r2SCAN meta-GGA predicts that vacancy-mediated Pd diffusion in V2N (space group P-31m, no. 162) (occupying the V lattice site, associated with a missing V atom) has a Bader charge on Pd in the most stable configuration of -0.21 e, a μ(Pd) in the lowest-energy state of 0 μB, a ground-state relaxation volume of 0.3 Å3 and a nearest palladium-nitrogen separation in the lowest-energy state of 2.03 Å.